DFT results

At the r2SCAN+rVV10 level, Sc2PuBr6 (C2/m) shows an in-plane me* of 7.4 m₀, an electron density-of-states effective mass of 14 m₀, an effective conduction band density of states (300 K) of 1.3e+21 cm⁻³, an E(next same-spin CB) − E(lowest CB) of 0.00 eV, an effective mass of a hole (m*h) of 2.3 m₀ and an in-plane mh* of 3.3 m₀.

According to r2SCAN+rVV10, Na(O2)F2 (P-1) has an in-plane me* of 5.0 m₀, an electron density-of-states effective mass of 5.4 m₀, an effective conduction band density of states (300 K) of 3.1e+20 cm⁻³, an E(next same-spin CB) − E(lowest CB) of 0.62 eV, an effective mass of a hole (m*h) of 2.3 m₀ and an in-plane mh* of 4.5 m₀.

According to r2SCAN+rVV10, orthorhombic Cs2LiGaP2 (cesium lithium gallium phosphide) (Ibam) has an in-plane me* of 0.51 m₀, an electron density-of-states effective mass of 0.92 m₀, an effective conduction band density of states (300 K) of 2.2e+19 cm⁻³, an energy distance from the lowest conduction band to the next of 0.29 eV, an effective mass of a hole (m*h) of 1.3 m₀ and an in-plane mh* of 0.86 m₀.

At the r2SCAN+rVV10 level, C5H2N2O6U (C2/c) shows an in-plane me* of 8.2 m₀, an electron density-of-states effective mass of 13 m₀, an effective conduction band density of states (300 K) of 1.1e+21 cm⁻³, an energy distance from the lowest conduction band to the next of 0.00 eV, an effective mass of a hole (m*h) of 31 m₀ and an in-plane mh* of 22 m₀.

According to r2SCAN+rVV10, C3H7KN8O4 (P-1) has an in-plane me* of 22 m₀, an electron density-of-states effective mass of 15 m₀, an effective conduction band density of states (300 K) of 1.5e+21 cm⁻³, an energy distance from the lowest conduction band to the next of 0.00 eV, an effective mass of a hole (m*h) of 7.1 m₀ and an in-plane mh* of 6.6 m₀.

According to r2SCAN+rVV10, triclinic C24H16Cu2FeI4N8 (P-1) has an in-plane me* of 3.0 m₀, an electron density-of-states effective mass of 4.4 m₀, an effective conduction band density of states (300 K) of 2.3e+20 cm⁻³, an energy distance from the lowest conduction band to the next of 0.11 eV, a hole DOS mass mdh of 16 m₀ and a Nv at 300 K of 1.7e+21 cm⁻³.